First-principles data

In₆AgBa in No. 123, Pt replacing Ag, substitution level 1/4 by r2SCAN (remark: doubtful) → substitutional energy -1.27 eV
PdTa₂S₆ in No. 12, In replacing Pd, substitution level 1/5 by MACE-MPA-0 (machine-learned potential) (remark: doubtful: it includes the strain energy of another functional's geometry) → substitutional energy 1.08 eV
Ge7S2Se2Te3 in Cm, Sn substituting for Ge (site 6 of 7), 1 in 28 by PET-MAD-S 1.6 (machine-learned potential) → substitutional energy -0.36 eV
VMo₂ZrS₈ in No. 25, Te replacing S (next to 2 Mo and 1 V), substitution level 1/16 by r2SCAN+rVV10+SOC → substitutional energy 0.95 eV
CaSnN2 in I-42d, O substituting for N, 1 in 16 by PBEsol → substitutional energy -2.13 eV
InAu₂ in No. 139, Pd replacing Au, substitution level 1/18 by HSE06 → substitutional energy -0.80 eV
Al₄Ni₂PtIr in No. 8, Pd replacing Ni (next to 8 Al, 4 Ir, 1 Ni and 1 Pt), substitution level 1/8 by LDA (remark: doubtful: it includes the strain energy of another functional's geometry) → substitutional energy -0.39 eV
GaMg₂Ca₃ in No. 12, Li replacing Ga, substitution level 1/6 by PET-OMAD-S (machine-learned potential) → substitutional energy 0.94 eV
Ru₂B₃ in No. 194, N replacing B (6-fold site), substitution level 1/24 by r2SCAN → substitutional energy 2.64 eV
PbMg₄P₂As₂ in No. 123, Si replacing As (4-fold site), substitution level 1/8 by PET-OMat-S (machine-learned potential) → substitutional energy 1.01 eV
Si₇C in No. 6, As replacing Si (site 2 of 7), substitution level 1/28 by SevenNet-0 (machine-learned potential) → substitutional energy 0.08 eV
germanium(IV) sulfide (GeS₂) in No. 137, Re replacing Ge, substitution level 1/8 by vdW-DF-cx (remark: doubtful) → substitutional energy 1.07 eV
AlB2-type yttrium diboride, K replacing Y, substitution level 1/8 by PET-OMat-S (machine-learned potential) → substitutional energy 5.32 eV
Hf3Ge2 in P4/mbm, Ir substituting for Ge, 1 in 12 by optPBE-vdW (remark: doubtful: it includes the strain energy of another functional's geometry) → substitutional energy 0.12 eV
alpha-iron(II) molybdate in No. 12, Bi replacing Fe (site 1 of 2), substitution level 1/4 by HSE06 → substitutional energy 3.04 eV
In₃Pt₂ in No. 164, Pd replacing In (6-fold site), substitution level 1/18 by PET-OMat-S (machine-learned potential) → substitutional energy 0.10 eV
TiPdNi4 in F-43m, Fe substituting for Pd, 1 in 4 by r2SCAN → substitutional energy 0.39 eV
Nb₃HfCN₂ in No. 5, vanadium replacing Nb (site 3 of 3), substitution level 1/15 by N12 (remark: doubtful: it includes the strain energy of another functional's geometry) → substitutional energy 0.47 eV
ZnSnSb2 in I-42d, In substituting for Sn, 1 in 8 by PBEsol → substitutional energy -0.01 eV
SnPbAg₂Cl₆ in No. 146, I replacing Cl (site 1 of 2), substitution level 1/24 by PBEsol → substitutional energy 0.55 eV
La₅Si₃O in No. 193, S replacing O, substitution level 1/4 by r2SCAN+rVV10 → substitutional energy 1.72 eV
YbCsS₂ in No. 194, Br replacing S, substitution level 1/16 by r2SCAN+D3(BJ)-ATM → substitutional energy -1.45 eV
Tl₂AgPdCl₆ in No. 225, Sn replacing Tl, substitution level 1/8 by r2SCAN (remark: doubtful) → substitutional energy 1.08 eV
Sr3MnN3 in P63/m, S substituting for N, 1 in 12 by r2SCAN → substitutional energy -0.94 eV